We ran DD-PBE0 on HSE06 geometries on a Hf–Ca defect pair (Hf_{Al}–Ca_{Al}) in w-AlN (charge -1, spin 1/2, about C1 symmetry, nucleus: Al with 4 N at 1.81 to 1.90 Å, 3.29 Å from the atom with the most spin) and found that its ²⁷Al C_Q is -4.08 MHz and its atomic spin population (Voronoi partitioning) is 0.008 electrons. When vanadium at the Al position in sapphire (Al2O3) (charge -1, spin 3/2, about C3 symmetry, nucleus: Al with 6 O at 1.88 to 1.96 Å, 2.63 Å from the atom with the most spin) is calculated with PBEsol on HSE06 geometries, the ²⁷Al C_Q is 1.32 MHz and the atomic spin population (Voronoi partitioning) is 0.009 electrons.